First-principles data

[hybrid DFT (HSE06)] O vacancy with added F near the amorphous ZrO2/amorphous Al2O3 interface, 0.1 angstroms inside the Al2O3 (amorphous) from interface 1 (remark: one site in one model; not checked against measurements): E_b(F) referenced to F interstitial 5.5 Å inside a-Al2O3, bound > 0, E_F = E_C of a-ZrO2 = -0.12 eV